Q: What does r2SCAN give for monoclinic CsBeBrCl₂ (space group No. 9)?
A: The static dielectric constant is 5.2.

Q: What does TM give for rhombohedral Au₂InSn (space group No. 160) (remark: doubtful)?
A: The mean carrier speed at the Fermi energy is 10.59 10⁵ m/s.

Task: estimate the r2SCAN result for trigonal SrMgAu₂Ge₂ (space group No. 164).
Answer: phonon resistivity ρph perpendicular to c at room temperature 34.51 micro-ohm cm, phonon-limited resistivity along the c axis at room temperature 81.69 micro-ohm cm, λep 0.998 and electron mean free path at room temperature 5.111 nm

Task: estimate the PBEsol result for monoclinic Hg₄STeSe₂ (space group No. 8).
Answer: shear sound speed (polycrystalline) 1.295 km s⁻¹ and Debye temperature from elastic constants 141.1 K